formula & system & method & remark & result \\
\hline
amorphous InGaZnO$_4$ & H atom (neighbours Ga at 1.67 Å (which has 4 O), In at 2.23 Å (5 O); nearest O at 2.58 and 2.61 Å) at an O vacancy holding one H (charge +1; as H on metal; the missing O was bonded to 1 In, 1 Ga and 1 Zn; nearest metals Ga at 2.0 Å, In at 2.3 Å, Zn at 2.5 Å, Ga at 2.8 Å and Ga at 3.2 Å) & LAK on r²SCAN geometries & such values missed their lab check, which had only other elements; a learned potential made the glass & quadrupolar coupling C_Q(²H) 0.058 MHz; asymmetry parameter of the nuclear quadrupole interaction 0.13 \\
aqueous oxidation of the Si-Si bond of Si(SiH3)(PH2)(OH)-SiH3 (a cluster model of silicon with phosphorus) by HO2⁻ & 3 extra explicit H2O, [etchant] = 1 M, multistep oxidation pathway & ωB97M-V/SMD//B3LYP-D4 & this method missed its lab check & largest free energy barrier at 25 °C measured from the reactants or any preceding minimum 36.4 kJ mol⁻¹; log10 k (Eyring, per bond, k in s⁻¹, 25 °C, 1 M etchant) 6.4; Eyring log(k$_2$/M⁻¹ s⁻¹) per bond at 25 °C and infinite dilution 9.2 \\
one Au atom on suspended monolayer 1H-MoS$_2$ where the two S atoms of one column are both exchanged for O & - & rev-vdW-DF2 on r²SCAN+rVV10 geometries & not checked against measurements & through-sheet diffusion barrier from where the atom lands 5.57 eV \\
amorphous InGaZnO_x (In/Ga/Zn molar ratio 2/1/2) & Zn atom (bonded to 4 O; 3.84 Å from the defect) at interstitial H (charge -1; as H on metal; nearest metals Zn at 1.5 Å, Zn at 1.9 Å, Zn at 2.3 Å, In at 2.7 Å and Zn at 3.3 Å) & LAK on r²SCAN geometries & such values missed their lab check; a learned potential made the glass; usually not the lowest form at this charge; includes a lasting rearrangement of the glass & nuclear quadrupole coupling constant C_Q of ⁶⁷Zn 29.2 MHz \\